SrPt4Ge2 (space group P42/mnm) / r2SCAN / resistivity × MFP, worst axis 28.6 ×10⁻¹⁶ Ω m²
NiAl2Si (space group P-3m1) / r2SCAN / real dielectric function ε1(633 nm) -3.8 / ε″(633 nm) 17
Rb2CrAgH6 (space group P-3m1) / r2SCAN / hole effective mass in the ab plane 4.2 m0 / mh* (∥ c) 1.4 m0
KAgCu2Cl4 (space group I222) / r2SCAN+rVV10 / theoretical minimum vertical gap between the valence and conduction bands 2.72 eV